Computed values

low-cristobalite SiO2(101) (single-silanol coverage: 4.9 nm⁻²), band of the O-H stretch of OH bonded to Si (one mode per cell) at the reacting site after the step O-HfCl3* + H2O2 → O-HfCl2(OOH)* + HCl (earlier: HfCl4 binds at O-H and loses Cl as HCl), cell area 1.6 nm²
functional: r2SCAN+rVV10
remark: not checked against measurements; the product may have lower forms
surface-normal component of the infrared intensity per cell: 4.5 km/mol